According to DD-PBE0, V_O in amorphous In-Nb-O (In:Nb = 5:1 at. ratio) (12 sampled electron trap sites, E_F at the CBM) (remark: a learned potential made the glass; not checked against measurements; single trapped electrons weren't searched, and may be lower in hybrids) has a share of sites whose stable charge is +2 of 50 % and a share of sites whose stable charge is 0 of 50 %.

According to HSE06, V_O defect in amorphous In-Ga-Zn oxide, In/Ga/Zn = 1/3/2 (32 sampled electron trap sites, E_F at the CBM) (remark: a learned potential made the glass; not checked against measurements) has a share of sites whose stable charge is +2 of 16 %.

At the HSE06 (relaxed in HSE06) level, V_O defect in amorphous In-Sn-Zn oxide, In/Sn/Zn = 3/1/2 (20 sampled electron trap sites, E_F at the CBM) (remark: a learned potential made the glass; not checked against measurements) shows a share of sites whose stable charge is +2 of 100 %.

According to HSE06, V_O in amorphous Ga-Zn-O (Ga:Zn = 1:5 at. ratio) (28 sampled electron trap sites, E_F at the CBM) (remark: a learned potential made the glass; not checked against measurements) has a share of sites whose stable charge is +2 of 14 %.